Computed values

crystal  symmetry  case  theory  remark  result
Rb2Mg3GeP4  #21  -  r2SCAN meta-GGA  -  average ε_∞ 5.848; n_avg (long-wavelength limit, mean over directions) 2.418
YCuIn  #189  -  HISS  -  average volume per atom 21.2 A^3/atom
RuCu3  #221  -  SevenNet-0 (machine-learned potential)  without LO-TO splitting  highest-frequency Γ mode without LO–TO splitting 243 1/cm
Zr4AgGa  #97  -2.4% uniaxial strain along [100]  HSE06 hybrid DFT  -  calculated bandgap energy 0.00 eV